With HSE06, we obtain for calcium titanate-type MgAl2O4 (remark: doubtful: it includes the strain energy of another functional's geometry) an energy relative to the Fd-3m phase of 106.0 meV/atom.